Q: What does DFT-r2SCAN give for LiCl·H₂O (space group Cmcm)?
A: The mean on-site interatomic force constant (IFC) for Li is 41 N/m, the mean on-site interatomic force constant (IFC) for O is 563 N/m, the mean on-site interatomic force constant (IFC) for H is 266 N/m and the mean on-site interatomic force constant (IFC) for Cl is 46 N/m.

Q: What does DFT-r2SCAN give for Mg₂ZnRuO₆ (space group R3)?
A: The mean on-site interatomic force constant (IFC) for Mg is 158 N/m, the mean on-site interatomic force constant (IFC) for Zn is 139 N/m, the mean on-site interatomic force constant (IFC) for Ru is 567 N/m and the mean on-site interatomic force constant (IFC) for O is 193 N/m.